{"formula": "a 3-atom Sn cluster on a free monolayer of MoS2, with one top S in 16 missing", "case": "lowest form found, unreacted with the surface", "xc": "GGA-PBEsol", "remark": "the same calculation in r2SCAN+rVV10 missed its lab check; the program warned about an electronic state; the flat form isn't level", "binding energy per atom against free atoms (positive if bound) [eV]": 3.17}
{"formula": "a 2-atom Pd cluster on Si(111), with one CH3 on each top Si atom", "case": "lowest form found, unreacted with the surface", "xc": "HSE06+D3(BJ)//r2SCAN+rVV10", "remark": "the same calculation in r2SCAN+rVV10 missed its lab check; an atom lies within the surface; the lowest form lies wholly beneath the top layer; a much lower form may have been missed; rests on an intact structure that is metastable against reacting with the surface; a lower structure may have been missed; the heaped form may be barely stable, or a saddle; the flat form isn't level", "binding energy per atom against free atoms (positive if bound) [eV]": 3.24}